First-principles data

In2BPSb2 [I-4m2] by DFT (PBEsol) -> bulk modulus 63 GPa
Sc2AsSe [P4/mmm, no. 123] by mBEEF -> volume 20.7 Å³/atom